DFT results

SrZnAsF (space group P4/nmm) / DFT-PBEsol / density 5.473 g/cm³ / mean distance to the nearest neighbour 2.512 Å / lattice constant a 4.074 Å / mean distance from the Sr site to its 4 nearest neighbours 2.469 Å
Cs₂TlInO₄ (space group P2/m) / DFT-r2SCAN / density 7.638 g/cm³ / mean distance to the nearest neighbour 2.451 Å / lattice constant a 6.044 Å / lattice constant b 3.482 Å / lattice constant c 7.001 Å / β of the conventional cell 106.7 °
NaNO₂ (space group C2) / DFT-PBEsol / density 2.141 g/cm³ / mean distance to the nearest neighbour 1.544 Å / lattice constant a 6.291 Å / lattice constant b 4.270 Å / lattice constant c 4.110 Å / β of the conventional cell 104.2 °; vs lab value: NaNO2 (β, Imm2): density 2.168 g/cm³ (298 K)
MgLiCuSnS₄ (space group I4̄) / DFT-HSE06 / density 3.309 g/cm³ / mean distance to the nearest neighbour 2.375 Å / lattice constant a 5.565 Å / lattice constant c 11.07 Å / mean distance from Cu to its 4 nearest neighbours 2.344 Å / mean distance from Li to its 4 nearest neighbours 2.413 Å
TiBr₂ (space group R3m) / HSE06+D3 / density 5.046 g/cm³ / mean distance to the nearest neighbour 2.585 Å / lattice constant a 3.408 Å / lattice constant c 20.38 Å / mean distance from the Br site to its 3 nearest neighbours 2.585 Å; vs lab value: TiBr2 (CdI2 type, P-3m1): density 4.66 g/cm³ (X-ray diffraction)
CsLiTeBr₅Cl (space group P1) / DFT-r2SCAN / density 3.388 g/cm³ / mean distance to the nearest neighbour 2.735 Å / lattice constant a 6.910 Å / lattice constant b 6.945 Å / lattice constant c 8.175 Å / mean distance from Cl to its 2 nearest neighbours 2.545 Å
Mg₄Cu₃Ga (space group P4/mmm) / DFT-r2SCAN / density 4.653 g/cm³ / mean distance to the nearest neighbour 2.728 Å / mean distance from the Cu site to its 8 nearest neighbours 2.712 Å
CdSn₂I₄Br₂ (space group C2/m) / rVV10 / density 4.985 g/cm³ / mean distance to the nearest neighbour 3.030 Å / lattice constant a 15.13 Å / lattice constant b 4.386 Å / lattice constant c 10.51 Å / β of the conventional cell 103.8 °
La₂CoNiS₆ (space group R3̄) / DFT-r2SCAN / density 5.208 g/cm³ / mean distance to the nearest neighbour 2.430 Å / lattice constant a 6.716 Å / lattice constant c 14.39 Å / mean distance from the S site to its 2 nearest neighbours 2.335 Å
Hg₂ZnCd₃Se₆ (space group P1) / DFT-HSE06 / density 6.297 g/cm³ / mean distance to the nearest neighbour 2.582 Å / lattice constant a 7.439 Å / lattice constant b 7.448 Å / lattice constant c 7.446 Å / mean distance from Zn to its 4 nearest neighbours 2.494 Å
PbCd₃S₄ (space group I4̄2m) / DFT-r2SCAN / density 5.046 g/cm³ / mean distance to the nearest neighbour 2.586 Å / lattice constant a 6.077 Å / lattice constant c 11.99 Å / mean distance from S to its 4 nearest neighbours 2.625 Å
Mo₃WIr₂Cu₂ (space group C222) / DFT-r2SCAN / density 14.34 g/cm³ / mean distance to the nearest neighbour 2.633 Å / lattice constant a 5.266 Å / lattice constant b 8.202 Å / lattice constant c 5.272 Å / mean distance from W to its 12 nearest neighbours 2.725 Å
LuZrN₂ (space group R3̄m) / DFT-r2SCAN / density 9.740 g/cm³ / mean distance to the nearest neighbour 2.310 Å / lattice constant a 3.278 Å / lattice constant c 16.17 Å / mean distance from the Lu site to its 6 nearest neighbours 2.351 Å
InSb₃STe₂Se₃ (space group Cm) / r2SCAN+D3(BJ) / density 5.888 g/cm³ / mean distance to the nearest neighbour 2.770 Å / lattice constant a 19.72 Å / lattice constant b 4.060 Å / lattice constant c 7.130 Å / β of the conventional cell 97.05 °
RbN₃ (space group P4/mmm) / DFT-HSE06 / density 2.619 g/cm³ / mean distance to the nearest neighbour 1.666 Å / lattice constant a 3.806 Å / lattice constant c 5.579 Å / mean distance from the Rb site to its 8 nearest neighbours 3.139 Å; vs lab value: RbN3 (tetragonal, I4/mcm): density 2.79 g/cm³ (298 K)
Ca₆Mg₂N (space group Fm3̄m) / DFT-r2SCAN / density 1.823 g/cm³ / mean distance to the nearest neighbour 2.709 Å / lattice constant a 10.34 Å / mean distance from the N site to its 6 nearest neighbours 2.438 Å